Crystal  Case  Theory  Remark  Result
gas-phase dissociation CpH⁺ → Cp + H⁺  parent molecule: cyclopentadiene  ωB97M-V//ωB97X-D3(BJ)  not checked against measurements  dissociation energy at 0 K 8.60 eV
ionization equilibrium C<sub>3</sub>H<sub>4</sub>O<sub>4</sub> ⇌ H⁺ + C<sub>3</sub>H<sub>3</sub>O<sub>4</sub>⁻ (aqueous)  ligand, in any protonation state: malonate  ωB97M-V/SMD//B3LYP-D4 with no outer waters and a literature proton hydration energy  this method missed its lab check; the method's mean absolute error on like measurements is 3.0 log units  pKa at 25 °C -0.2; standard Gibbs energy of reaction at 25 °C -1.3 kJ/mol
free-standing (001) slab of polar orthorhombic (Pca21) HfO<sub>2</sub> with 6 cation layers  polar axis [001], (1×2) surface cell of 52 Å² with 2 × (OH⁻ adsorbed on the P+ surface, H⁺ on the P− surface) and 2 La_Hf + 1 V_O, dopants at the slab center  LDA on r2SCAN+rVV10 geometries  not checked against measurements; the doped film is only metastable; sensitive to the arrangement of H; its sign can depend on which middle layer the dopants took  change on doping in the vacuum-level step (polarization's positive face minus polarization's negative face) -1.46 eV
a regular O atom near the interface of amorphous SiO2 on amorphous InGaZnO4 (model 2)  6.6 Å into the amorphous InGaZnO4 from interface 1, total charge +1, reaction: O-H → H on another O, sought towards the channel's middle  HISS  one path at one site in one model; not checked against measurements  forward barrier 0.30 eV; reverse barrier 2.30 eV; reaction energy (final less initial state) -1.99 eV
gas-phase dissociative electron attachment e⁻ + SnMe2(OMe) → SnMe(OMe) + CH3⁻  -  ωB97M-V//ωB97X-D3(BJ)  not checked against measurements  thermochemical threshold energy at 0 K 1.20 eV
an antiparallel bilayer of GaSe in AbbA CbbC stacking  sites lettered from the bottom, anions in capitals  optB86b-vdW  not checked against measurements; sensitive to the choice of valence shells  energy relative to AbbA BaaB stacking -2.62 meV per unit cell; interlayer spacing between the facing atomic planes 3.187 Å
clean CoSi<sub>2</sub>(111) surface with Si–Co–Si trilayer termination  In atom (bonded to 3 Cl, and to Co and Si of the surface) of intact adsorbed InCl3, coverage = 0.91/nm2  PBEsol ΔSCF on r2SCAN+rVV10 geometries  not checked against measurements; at best metastable, as a reacted form is lower  core-level In 3d5/2 binding-energy shift (relative to In bonded to 3 Cl in gaseous InCl3, after adding the adsorbate-free surface's work function) -3.35 eV
gas-phase dissociative ionization e⁻ + MoCpH(CO)2 → MoCpH(CO) + CO⁺ + 2 e⁻  -  ωB97M-V//ωB97X-D3(BJ)  not checked against measurements; a ground state's spin is unsure  thermochemical threshold energy at 0 K 16.12 eV
wurtzite GaN co-doped with Mg (16.7% of cation sites) and Hf (16.7% of cation sites)  σ = 0, single SQS configuration, Ga<sub>32</sub>Mg<sub>8</sub>Hf<sub>8</sub>N<sub>48</sub>  DFT-r2SCAN  not checked against measurements  lattice constant a 3.285 Å; lattice constant c 5.224 Å
wet-etch step in which HCl in water breaks the Ge-O bond of Ge(OH)<sub>2</sub>F-OSiH<sub>3</sub> (cluster model of the oxide formed on SiGe)  3 extra explicit H2O, [preassociated etchant] = 1 M, associative mechanism  ωB97M-V/SMD//B3LYP-D4  this method missed its lab check  Gibbs energy of the reactant complex relative to the separated reactants (25 °C) 19.2 kJ/mol; Gibbs energy of the first transition state relative to the separated reactants (Ge-Cl forms, 25 °C) 21.0 kJ/mol; Gibbs energy of the first intermediate relative to the separated reactants (adduct, 25 °C) 3.4 kJ/mol; Gibbs energy of the second intermediate relative to the separated reactants (adduct, 25 °C) 17.9 kJ/mol; Gibbs energy of the third transition state relative to the separated reactants (Ge-O breaks, 25 °C) 26.5 kJ/mol; Gibbs energy of the product complex relative to the separated reactants (25 °C) 19.0 kJ/mol
normal Ga-O bond near the interface of a-Al<sub>2</sub>O<sub>3</sub> on a-InGa<sub>3</sub>Zn<sub>2</sub>O<sub>8</sub>  0.9 Å into the amorphous InGa3Zn2O8 from interface 2, total charge 0, reaction: Ga-O + H2 → Ga-H + H-O  r2SCAN+rVV10 + transition-state theory with a kT/h prefactor  one path at one site in one model; not checked against measurements  log10 of the zero-point-corrected forward rate per second (at 125 °C) 0.6; log10 of the zero-point-corrected forward rate per second (at 400 °C) 5.8; log10 of the zero-point-corrected reverse rate per second (at 125 °C) 10.6; log10 of the zero-point-corrected reverse rate per second (at 400 °C) 11.8
amorphous SiO<sub>2</sub> film surface with an areal OH density of 4.1/nm²  tetrakis(dimethylamido)hafnium adsorbed on a full inhibitor layer of dichlorodimethylsilane (bound by SiMe2Cl2 + H* → SiC2H6Cl* + HCl; 2.8 per nm²), less one molecule per cell,, A = 1.45 nm², P = 10 Pa  transition-state theory on optB88-vdW//r2SCAN+rVV10  not checked against measurements; one patch of a glass that a learned potential made; the slab has a lower form; with estimated vibrations  log10 of the equilibrium fractional coverage by the intact molecule, ignoring reactions (250 °C) -5.6